Simulation summary

VMn2Al (P4/mmm) / PBE (remark: doubtful) / V/N 12 Å³ per atom
MgMnBr4, sheet / r2SCAN / formation energy per atom -1.6 eV per atom
MgFePd (Imma) / PET-OMat-S (machine-learned potential) / Voigt–Reuss–Hill shear modulus 44.29 GPa / polycrystalline Young's modulus (Hill) 116.0 GPa / ν_VRH 0.310 / polycrystalline longitudinal elastic wave velocity v_l 4.976 km s⁻¹ / polycrystalline transverse sound velocity 2.612 km s⁻¹ / Debye temperature derived from elastic moduli 345.8 K
W6Mo intermetallic (#69), -0.75% uniaxial strain parallel to [010] / r2SCAN+rVV10 / V/N 16 Å³ per atom